Calculated properties

When the lanthanum tin nitride La₃SnN₂ [I4/mmm] (on the lattice of La3SnO2) is calculated with SOGGA11, the calculated Eg is 0.00 eV.